First-principles data

With DFT-PBEsol, we obtain for BaYTe₂F (P4/mmm, tetragonal) (remark: doubtful) a static dielectric constant ε0 of 24.9.

Calculations on La₆N₂O₂SeS₃ (Cm, monoclinic) with DFT (r2SCAN) yield a static dielectric constant ε0 of 18.0.

With DFT-PBEsol, we obtain for Ba₂ScAlO₅ (Imma, orthorhombic) a static dielectric constant ε0 of 18.5.

Calculations on CsHS (I4/m, tetragonal) with r2SCAN+D3(BJ) yield a static dielectric constant ε0 of 7.5.

With DFT (r2SCAN), we obtain for ScGaAl₂N₄ (Pmm2, orthorhombic) ((001)-plane biaxial strain: +2%) a static dielectric constant ε0 of 10.0.

With DFT (r2SCAN), we obtain for CsRbLi2Zn2O4 (C222) (-1% uniaxial strain along [001]) a static dielectric constant ε0 of 12.6.

Calculations on ZnTiF₆ (Fm3̄m, cubic) ((001)-plane biaxial strain: +3%) with DFT-PBEsol yield a static dielectric constant ε0 of 14.2.

With DFT-PBEsol, we obtain for SrClBr (P2₁/m, monoclinic) a static dielectric constant ε0 of 6.2.

Calculations on diamond (C) (+2.4% uniaxial strain parallel to [111]) with DFT (LDA) yield a static dielectric constant ε0 of 5.8. As measured, unstrained C (diamond, Fd-3m) has a static permittivity of 5.6 (at MHz).

Calculations on Cs₃RbSb₂F₁₀ (Amm2, orthorhombic) with DFT-PBEsol yield a static dielectric constant ε0 of 8.1.

Calculations on Ba₂GeS₂Se₂ (P2₁/m, monoclinic) with DFT (r2SCAN) yield a static dielectric constant ε0 of 12.1.

With DFT-PBEsol, we obtain for KLiCdS₂ (P3m1, trigonal) a static dielectric constant ε0 of 8.8.